Computed values

formula	symmetry	case	theory	result	measured
Ni$_3$Ga$_3$Al (110) surface	Ia$\bar{3}$d	-	RPBE	E$_{ads}$(H) from RPBE -0.18 eV	-
Lu$_2$O$_2$Se	P$\bar{3}$m1	-	r2SCAN+rVV10	net spin moment 0.00 μ_B/atom	-
Mg$_3$ZnO$_4$	Pm$\bar{3}$m	point defect $\mathrm{Li_{Mg}}$	the study of a defect (r2SCAN, against HSE06's band edges)	energy of formation of the defect with the Fermi energy at the gap centre, in the growth limit that favours it -0.62 eV	-
CaTi$_2$O$_5$	Cmcm	-	r²SCAN	modulus of rigidity (G) 53.2 GPa; Young modulus 143 GPa	-
ZnSCl$_2$	C2	-	HSE06	calculated band gap E$_g$ 3.94 eV	-
Bi2O3	P21212	-	HSE06	calculated E$_g$ (direct) 3.26 eV	Bi2O3 (β, tetragonal, P-421c): band gap = 2.58 eV
Ba2Bi2O5	Pnnm	-	r2SCAN+U	modulus of rigidity (G) 28 GPa; Young modulus 74 GPa	-
Na$_4$Ag$_2$MnCl$_8$	I4/mmm	-	HSE06	calculated band gap E$_g$ 3.34 eV	-
ScAg$_3$Hg$_2$ (001) surface	C2/m	-	r²SCAN	vacuum work function 4.17 eV	-
Sr$_3$VO$_4$(AsO$_4$)	R3	-	r²SCAN	net spin moment 0.00 μ_B/atom	-
BaAg$_2$SiSe$_3$S	Cm	-	r2SCAN+rVV10	net spin moment 0.00 μ_B/atom	-
InAlAs$_2$	Pna2$_1$	-	r²SCAN	formation enthalpy -0.50 eV atom⁻¹	-